Rb2Th2S5 (rubidium thorium sulfide) [Cmce]; r²SCAN+rVV10; distance to the next valence band: 0.00 eV